Computed values

rVV10 run on TaSbBr, 2D form finished: DOS near E_F (about ±0.2 eV) = 0.604 states/eV per atom
SCAN run on La2NiAlO6 (P4/mmm) (remark: doubtful) finished: DOS near E_F (about ±0.2 eV) = 0.069 states/eV per atom, spin polarization near E_F = 99.32 %, maximum atom-resolved spin moment = 1.021 μ_B
vdW-DF-cx run on WHfSi4 (Amm2, no. 38), constrained to the TiWSi4 lattice finished: DOS near E_F (about ±0.2 eV) = 0.427 states/eV per atom
MS2 run on tin monotelluride (SnTe) (Fm-3m, no. 225), constrained to the GeTe lattice (remark: doubtful) finished: DOS near E_F (about ±0.2 eV) = 0.111 states/eV per atom
MS2 run on Pd3Pt2Ge2Si3 (P3m1, no. 156) finished: DOS near E_F (about ±0.2 eV) = 0.399 states/eV per atom
GGA-PBEsol run on tetragonal tungsten disilicide, (100) biaxial strain, ε = -0.5% finished: DOS near E_F (about ±0.2 eV) = 0.082 states/eV per atom, ΔE vs. the undeformed cell = 1.256 meV atom⁻¹, mean in-plane stress σ_∥ (positive = tensile) = -2.772 GPa
GFN1-xTB (tight binding) run on Ag2I3 (R-3c, no. 167) finished: DOS near E_F (about ±0.2 eV) = 1.025 states/eV per atom, single-crystal elastic constant C11 = 58.92 GPa, single-crystal elastic constant C12 = 52.73 GPa, single-crystal elastic constant C13 = 44.31 GPa, single-crystal elastic constant C33 = 57.08 GPa, single-crystal elastic constant C44 = -26.58 GPa
GGA-PBEsol run on AgNiCo2 (P3m1, no. 156) finished: DOS near E_F (about ±0.2 eV) = 1.077 states/eV per atom, spin polarization near E_F = -69.40 %, maximum atom-resolved spin moment = 1.674 μ_B